Computed values

With hybrid DFT (HSE06), we obtain for Ba2YTaO6 in Fm-3m a magnetic moment per atom of 0.00 μ_B/atom. With DFT (r2SCAN), we obtain for BaAu2TiS4 in I222 a cell volume per atom of 25.2 Å^3/atom. Calculations on HfZr3 in Pm-3m (compare: mixture) with PBE against the same mixture yield a formation energy from competing phases (GGA-PBE) of 69 meV per atom. With r2SCAN, averaged at 300 K, we obtain for demicheleite-(Cl) (BiSCl) an average effective mass of holes of 0.95 m_e. With r2SCAN+rVV10, we obtain for LaGa4 in I4/mmm a ΔE_f of -0.57 eV per atom. Calculations on Cr3GeC in Cmcm (wavelength: 633, thickness: 10) with DFT-PBEsol yield a b* color value (+ yellow, − blue) of 7, a chroma of 7, a fraction of incident solar radiation absorbed by a flat surface of 42 %, a daylight transmittance at a film thickness of 10 nm of 22 %, a width of the photon-energy interval showing hyperbolic behaviour of 0.00 eV and a difference in %R between polarizations (λ = 633 nm) of 10 points. With DFT-PBEsol, we obtain for Nd4Cu3Sb4As4 in P-42m a mean linear thermal expansion coefficient at 300 K (full QHA, PBEsol) of 13.8 ppm/K and a fraction of the positive expansion contribution compensated by NTE modes (mode Grüneisen parameter γ_i < 0) at 300 K, calculated with PBEsol of 0.0 %. With DFT-PBEsol, we obtain for BaCu2As2 in I4/mmm a ΔE_f of -0.54 eV per atom. Calculations on Hf4CN3 in Pm-3m with DFT (r2SCAN) yield a lowest principal plasma energy of 7.54 eV, a fraction of incident solar radiation absorbed by a flat surface of 19 %, a plasmonic quality factor −ε_1/ε_2 at 800 nm of 5.27, a reflectivity R(λ = 800 nm) of 93 %, a daylight transmittance at a film thickness of 10 nm of 67 % and a difference in %R between polarizations (λ = 800 nm) of 0 points. With r2SCAN, for the best-conducting or the mean polarisation, we obtain for Hf2NbTe2 in I4/mmm a lowest plasmon energy (best-conducting or mean polarization) of 19.02 eV. With DFT (r2SCAN), we obtain for NbReSi in Pnma a cell volume per atom of 15.2 Å^3/atom. Calculations on Na3Al(PO4)2 in P-4c2 with r2SCAN+rVV10 yield a computed band gap of 5.12 eV.